With LAK on r2SCAN geometries, we obtain for a Zn atom (bonded to 3 O at 1.88 to 1.95 Å) in amorphous gallium zinc oxide with an atomic Ga:Zn ratio of 1:2 (defect-free quenched configuration #4) (remark: such values missed their lab check; a learned potential made the glass) a zinc-67 quadrupolar coupling C_Q of 53.2 MHz.
Calculations on a Zn atom (bonded to 4 O at 1.95 to 2.03 Å) in amorphous indium zinc oxide with an atomic In:Zn ratio of 1:3 (defect-free quenched configuration #6) with LAK on r2SCAN geometries (remark: such values missed their lab check; a learned potential made the glass) yield a zinc-67 quadrupolar coupling C_Q of -20.9 MHz.
With LAK on r2SCAN geometries, we obtain for a Zn atom (bonded to 4 O; to 5 O without the defect; 2.21 Å from the defect) at an O vacancy holding two H (charge 0; as two H on metals; the missing O was bonded to 1 Ga and 3 Zn; nearest metals Ga at 1.6 Å, Zn at 2.1 Å, Zn at 2.2 Å, Zn at 3.0 Å and Zn at 3.5 Å) in amorphous Ga-Zn oxide (Ga:Zn = 1:5) (remark: such values missed their lab check; a learned potential made the glass; includes a lasting rearrangement of the glass) a zinc-67 quadrupolar coupling C_Q of -37.2 MHz.
With LAK on r2SCAN geometries, we obtain for a Zn atom (bonded to 4 O; 2.48 Å from the defect) at interstitial H (charge -1; as a hydroxyl; nearest metals Zn at 2.3 Å, Zn at 2.3 Å, Zn at 2.5 Å, Zn at 2.5 Å and In at 2.6 Å) in amorphous indium zinc oxide with an atomic In:Zn ratio of 1:5 (remark: such values missed their lab check; a learned potential made the glass; it may ionize in a larger cell; metals trap two of the electrons, and in HSE06 such forms are almost never as stable as charge +1; the sign means little, as η is near 1) a zinc-67 quadrupolar coupling C_Q of 17.2 MHz.